Simulation summary

Task: estimate the HISS result for a water interstitial (H2O or 2 OH) in a-InGaZnO4 (low density, 5.53 g cm⁻³) (at a site beside a void where it rests at charge 0 as two hydroxyls, with O bonded to In at 2.14 Å, In at 2.21 Å, In at 2.26 Å, and O bonded to In at 2.14 Å, In at 2.20 Å) (remark: a learned potential made the glass; not checked against measurements, and a related check on crystals missed; one site in one model; includes a lasting rearrangement of the glass).
Answer: energy as two hydroxyls less that as the whole molecule -0.63 eV

Task: estimate the rev-vdW-DF2 result for Al(CH3)3/NiAl(110) (Al/Ni termination, acac precoverage 2.4 × 10¹⁴ cm⁻²) (1.64 nm² cell, acac: acetylacetonate).
Answer: net Bader charge on the adsorbate -0.17 e, work function change on adsorption 0.08 eV and highest harmonic wavenumber of the adsorbate 3031 cm-1

Q: What does LAK + Boltzmann transport with a constant mean free path give for HgPd5P (#123) (r²SCAN geometry) (remark: not checked against measurements)?
A: The transverse orbital magnetoresistance Δρ/ρ (averaged over three axes, with field times mean free path at 100 T nm) is 1.4 %, the transverse orbital magnetoresistance Δρ/ρ (averaged over three axes, with field times mean free path at 1000 T nm) is 43 %, the longitudinal orbital magnetoresistance Δρ/ρ (averaged over three axes, with field times mean free path at 100 T nm) is 0.71 % and the longitudinal orbital magnetoresistance Δρ/ρ (averaged over three axes, with field times mean free path at 1000 T nm) is 17 %.

Q: What does transition-state theory on r²SCAN+rVV10 give for the reaction MoCl5 → MoCl4* + Cl* at a full inhibitor layer of C6H6 (bound by C6H6 → C6H5* + ½ H2; 2.7 per nm²), less one molecule per cell, on W (110), bare (1.48 nm² surface unit cell, gas-phase pressure of 10 Pa) (remark: not checked against measurements; from a constrained structure, not a true saddle; with estimated vibrations)?
A: The log10 of the prefactor of the reaction from the adsorbed state in s⁻¹ (400 °C) is 13.2 and the log10 of the rate constant of the reaction from the adsorbed state in s⁻¹ (400 °C) is 10.5.

Q: What does PBEsol (partly with r²SCAN force constants) + T-matrix and Boltzmann transport give for interstitial F in bixbyite In2O3 (Ia-3) (charge -1, no free-carrier scattering, 1e20 defects/cm³) (remark: the same calculation in r2SCAN missed its lab check on dopants that give free carriers; the defect's scattering is probably a little low)?
A: The lattice thermal conductivity at 200 K is 19.9 W/(m K), the lattice thermal conductivity at 400 K is 8.81 W/(m K) and the lattice thermal conductivity at 600 K is 5.91 W/(m K).

Task: estimate the PBE0-D3(BJ)//ωB97X-D3(BJ) result for gaseous HCNH (name: iminomethyl radical).
Answer: adiabatic ionization energy 7.25 eV

Q: What does transition-state theory on r²SCAN+rVV10 give for the reaction Hf(NMe2)4 → C8H23HfN4* + H* (by C-H scission; Hf(NMe2)4 = tetrakis(dimethylamido)hafnium) at a full inhibitor layer of 3-hexyne (bound by hexyne → C6H9* + ½ H2; 3.3 per nm²), less one molecule per cell, on bare Mo(110) (1.54 nm² cell, gas at 10 Pa) (remark: not checked against measurements; with estimated vibrations)?
A: The Arrhenius activation energy of the reaction from the adsorbed state (250 °C) is 0.43 eV, the log10 of the prefactor of the reaction from the adsorbed state in s⁻¹ (250 °C) is 9.1, the log10 of the rate constant of the reaction from the adsorbed state in s⁻¹ (250 °C) is 5.0, the log10 of the reverse rate constant in s⁻¹ (250 °C) is 3.6 and the log10 of the reaction probability per collision (250 °C) is -6.7.

Q: What does ωB97M-V without VV10//ωB97X-D3(BJ) give for gaseous AgCl (name: silver monochloride) (remark: not checked against measurements)?
A: The mean static electronic polarizability is 6.02 Å³.

Q: What does HSE06 give for an O vacancy (charge +1; the missing O was bonded to 3 In; nearest metals In at 2.1 Å, In at 2.5 Å, In at 2.6 Å, In at 3.1 Å and In at 3.3 Å) in amorphous indium-zinc oxide (5:1 In:Zn) (remark: not checked against measurements; a learned potential made the glass; it may ionize in a larger cell)?
A: The energy relative to the mean of the two neighbouring charge states (positive if this form is never stable) is 0.92 eV.

Q: What does PBEsol ΔSCF on r²SCAN+rVV10 geometries give for an N atom (bonded to 2 C and Si, and to Al of the surface) of intact adsorbed SiMe3(NMe2) on bare α-Al2O3(0001) (coverage 0.73 per nm²) (remark: not checked against measurements)?
A: The core-level N 1s binding-energy shift (relative to N bonded to 2 C and Si in gaseous SiMe3(NMe2)) is 1.13 eV.

Q: What does r²SCAN give for the ruthenium vacancy at the (0001) I2 stacking fault in Ru (#194) (remark: not checked against measurements; the reference site may not be converged)?
A: The segregation energy (on the site nearest the fault plane, negative if bound) is -0.236 eV.

Task: estimate the r²SCAN result for the 10 O atoms (those within 4 Å of the defect) at interstitial H (charge -1; as H on metal; nearest metals Ga at 1.6 Å, Ga at 2.4 Å, Zn at 2.4 Å, Zn at 2.9 Å and In at 3.2 Å) in non-crystalline In–Ga–Zn oxide with [In]:[Ga]:[Zn] = 5:1:6 (remark: not checked against measurements; a learned potential made the glass; usually not the lowest form at this charge; without the cell's charged background, about 0.2 eV higher per unit of positive charge).
Answer: mean initial-state O 1s binding-energy shift (relative to the same atoms without the defect) -0.10 eV

Q: What does ωB97X-D3(BJ) give for gaseous IrF6 (name: iridium hexafluoride)?
A: The Ir-F distance (center to ligand) is 1.833 Å, the smallest F-Ir-F angle is 90 degrees and the largest F-Ir-F angle is 180 degrees.

Task: estimate the GGA-PBEsol result for Ti on the Al site at the coincidence interface between Al3Sc(111) and O-terminated α-quartz SiO2(0001) (areal solute density 1/0.87 nm⁻², commensurate 3:4 surface cells, θ = 30°, ε(SiO2) = 1.7%, 1.7%) (remark: not checked against measurements; an idealized interface, with no sites tried inside the SiO2; the partner has distorted; a lower structure may exist).
Answer: segregation energy from a substitutional site in bulk Al3Sc (negative if bound) (most stable site) -0.52 eV

Task: estimate the r²SCAN on r²SCAN+rVV10 geometries result for a C atom (in C5H7O2, which has no bond to the surface; bonded to O and 2 C; one of 2 alike) of reacted acetylacetone (enol) (split into C5H7O2 (with no bond to the surface) and H (on N)) on β-Si3N4(0001) with 6.0 NH2 and 6.0 NH per nm² (coverage 0.67 per nm²) (remark: other products may be lower).
Answer: Bader charge of C (ground state) 0.83 e, Bader charge of C (with the core hole, counting its charge) -0.29 e and adsorbate's gain of Bader electrons with the core hole (which overstates the charge transfer) 0.10

Task: estimate the LAK + Landauer transport result for the fcc Ir(111)/F (3.5 atoms/nm²)/fcc Ir(111) interface (lower layer first, close-packed directions parallel, aligned electrodes) (remark: the same calculation in r2SCAN missed its lab check on sharp joins of pure metals; an idealized interface).
Answer: specific resistance 0.513 fΩ m², mean electron reflection probability 48.8 % and Landauer conductance per area 0.9518 ×10¹⁵ S/m²

Task: estimate the r²SCAN+rVV10 result for polar orthorhombic (Pca21) Hf0.5Zr0.5O2 with Co on 6.25% of the cation sites and compensating vacancies on 3.12% of the O sites (stress-free, one quasi-random Hf15Zr15Co2O62 cell).
Answer: mean Bader charge of Co 1.37 e, mean Bader charge of Hf 2.72 e, mean Bader charge of Zr 2.69 e and mean Bader charge of O -1.35 e

Q: What does PBEsol ΔSCF on r²SCAN+rVV10 geometries give for a Br atom (bonded to 2 Ru of the surface; one of 2 alike) of reacted Br2 (split into 2 × Br (on Ru)) on bare RuAl (110) substrate (θ = 1.00 nm⁻²) (remark: its lab check passed, but had no case like this; other products may be lower)?
A: The core-level Br 3d5/2 binding energy (from the Fermi level, calibrated to one measured line) is 69.11 eV.

Task: estimate the HSE06 result for the point defect Ga_Ta in B-Ta2O5 (#15).
Answer: distance from the Ga atom to its nearest neighbour, O (charge 0) 1.84 Å, displacement of the Ga atom from the lattice site (charge 0) 0.24 Å, distance from the Ga atom to its nearest neighbour, O (charge -1) 1.92 Å, displacement of the Ga atom from the lattice site (charge -1) 0.17 Å, distance from the Ga atom to its nearest neighbour, O (charge -2) 1.88 Å and displacement of the Ga atom from the lattice site (charge -2) 0.08 Å

Task: estimate the transition-state theory on optB88-vdW//r²SCAN+rVV10 (no better than guessing on published processes) result for the initial uptake of MoO2Cl2 after the inhibitor (dimethylamino)trimethylsilane (100 Pa; a layer with a one-molecule gap in each cell wherever it stays, which leaves bare HfO2 with none) on bare Mo(110) versus bare amorphous HfO2 (p_precursor = 10 Pa) (remark: r2SCAN+rVV10 missed its lab check on sticking probabilities; first steps on ideal surfaces, not a film's selectivity; one patch of a glass that a learned potential made; the limits are for a further step that takes 1 s or no time; this approach missed its lab check on selectivity; uptake on Mo(110) may be too high; uptake on bare HfO2 may be too high).
Answer: lower limit of log10 of the uptake rate on Mo(110) over that on bare HfO2 (550 °C) 0.0 and upper limit of log10 of the uptake rate on Mo(110) over that on bare HfO2 (550 °C) 2.2

Task: estimate the RPBE//rev-vdW-DF2 result for SiCl2I on the Si-terminated C49-TiSi2(021) surface (a < c < b) (remark: the same calculation in rev-vdW-DF2 missed its lab check; the surface itself rearranges; a bond is so stretched that an adsorbate may be little more than its pieces; some starts fell apart, so it may be short-lived).
Answer: formation energy (against HCl(g), SiH4(g), HI(g) and H2(g)) -1.73 eV

Q: What does ωB97M-V//ωB97X-D3(BJ) give for the reaction NbO(NH2)⁺(g) → NbO(g) + NH2⁺(g) (remark: not checked against measurements)?
A: The dissociation energy at 0 K is 7.94 eV.

Task: estimate the rev-vdW-DF2//r²SCAN+rVV10 result for the etch step (*O)2SiF2 + HF(g) → (*O)SiF3 + *OH (HF breaking the Si-O back bond; once the site has reacted with 1 HF) on amorphous SiO2 with 4.1 OH per nm² (at a site where one Si atom starts bonded to F at 1.57, F at 1.58, O at 1.59, O at 1.61 Å, 1.45 nm² cell) (remark: not checked against measurements; one patch of a glass that a learned potential made; one site of one small amorphous model; the surface is metastable, as it has a lower form).
Answer: adsorption energy before reaction (negative if bound) -0.61 eV and reaction energy (from the separated reactants to the product) -0.62 eV

Task: estimate the PBEsol with spin-orbit coupling result for a one-monolayer-thick SnS nanosheet adopting the SnS structure type (under +4% uniaxial strain along the zigzag direction, armchair lattice constant fixed, relaxed from a polar initial structure) (remark: not checked against measurements; the polar form is unstable; another form is lower than the polar one).
Answer: valence band maximum relative to the vacuum above (at 0.80 of the way from Γ to Y) -4.598 eV and conduction band minimum relative to the vacuum above (at 0.80 of the way from Γ to X) -3.541 eV

Task: estimate the r²SCAN result for an O atom (bonded to 1 In, 1 Ga and 1 Zn; 3.63 Å from the defect) at an O vacancy holding one H (charge +1; as H on metal; the missing O was bonded to 3 Ga and 1 Zn; nearest metals Ga at 1.8 Å, Ga at 2.2 Å, Ga at 2.3 Å, Zn at 2.3 Å and Ga at 2.9 Å) in non-crystalline In–Ga–Zn oxide with [In]:[Ga]:[Zn] = 1:3:2 (remark: not checked against measurements; a learned potential made the glass; without the cell's charged background, about 0.2 eV higher per unit of positive charge; with the core hole its sign may differ).
Answer: initial-state O 1s binding-energy shift (relative to its element's mean in the defect-free film) -0.44 eV and initial-state O 1s binding-energy shift (relative to the same atom without the defect) 0.13 eV

Q: What does r²SCAN+rVV10//rev-vdW-DF2 give for adsorbed Al(CH3CH(CH2)CH3)F2 on the mixed Al–Rh-terminated (110) facet of RhAl (remark: the same calculation in rev-vdW-DF2 missed its lab check)?
A: The adsorption energy (negative if bound) is -2.28 eV and the formation energy (against Al(s), CH4(g), HF(g) and H2(g)) is -2.12 eV.

Q: What does r²SCAN+rVV10//rev-vdW-DF2 give for atomic Cl adsorbed on Si-terminated MnP-type RhSi(011) (axes b < a < c) (remark: the same calculation in rev-vdW-DF2 missed its lab check)?
A: The adsorption energy (negative if bound) is -3.73 eV and the formation energy (against HCl(g) and H2(g)) is -1.46 eV.

Task: estimate the r²SCAN+rVV10 result for Pb on W's site in free-standing monolayer 2H-WS2 (remark: the same atoms are lower as another defect; a lower bound, as the guest's own compounds aren't counted; not checked against measurements).
Answer: formation energy when neutral (W-rich, with Pb from fcc Pb) 6.85 eV and formation energy when neutral (S-rich, with Pb from fcc Pb) 4.30 eV

Task: estimate the r²SCAN+rVV10 result for AlN (wurtzite), Ca content 16.7% and Ti content 16.7% of cation sites ((0001) film, biaxial strain ε = -3%, one quasi-random cation arrangement in an Al32Ca8Ti8N48 cell) (remark: not checked against measurements).
Answer: lattice constant a 3.152 Å and lattice constant c 5.236 Å

Q: What does r²SCAN-D4//ωB97X-D3(BJ) give for the gas-phase ion-pair formation e⁻ + Ta(NtBu)F2 → TaF2⁻ + NtBu⁺ (rearranged) + e⁻ (remark: not checked against measurements; a ground state's spin is unsure)?
A: The thermochemical threshold energy at 0 K is 10.71 eV.

Q: What does CCSD(T)//ωB97X-D3(BJ) give for the gas-phase dissociative electron attachment e⁻ + GeMeF → GeMe + F⁻ (remark: not checked against measurements)?
A: The thermochemical threshold energy at 0 K is 2.12 eV.

Q: What does GGA-PBEsol give for B2 IrLu (r²SCAN geometry)?
A: The ballistic conductance per area (across the (001) plane) is 0.351 ×10¹⁵ S/m², the ballistic conductance per area (across the (110) plane) is 0.405 ×10¹⁵ S/m² and the ballistic conductance per area (across the (111) plane) is 0.432 ×10¹⁵ S/m².